HSE06 run on 4H-SiC (P63mc), Mg on Si's site next to Sc on Si's site, 4H polytype, charge -1, spin 1, on the hexagonal site of Si and the quasi-cubic site of Si, about C1 symmetry, nucleus: C with 2 Si at 1.80 to 1.81 Å, 1 Mg at 2.09 Å and 1 Sc at 2.10 Å, with the most spin (remark: the ground state is unsure) finished: carbon-13 contact hyperfine coupling = 23.7 MHz, dipolar ¹³C hyperfine coupling constant T (A∥ = a_iso + 2T) = 27.5 MHz, spin-up minus spin-down electron count in the atom's Voronoi cell = 0.604 electrons, s-projected spin magnetization within the atom's PAW sphere = 0.017 electrons, p-orbital spin population in the atom's PAW sphere = 0.317 electrons
HSE06 run on cubic diamond (carbon), point defect W_C, charge 0, spin 1, about Td symmetry, nucleus: C with 4 C at 1.54 Å, 3.57 Å from the atom with the most spin, mean of 6 alike finished: carbon-13 contact hyperfine coupling = 0.01 MHz, dipolar ¹³C hyperfine coupling constant T (A∥ = a_iso + 2T) = 0.44 MHz, spin-up minus spin-down electron count in the atom's Voronoi cell = 0.000 electrons